Calculations on U2Co2In (space group P4/mbm) with r2SCAN meta-GGA yield a net spin moment of 0.63 μB per atom.
With HSE06 hybrid DFT, we obtain for PbCl2 (space group Fm-3m) a net spin moment of 0.00 μB per atom.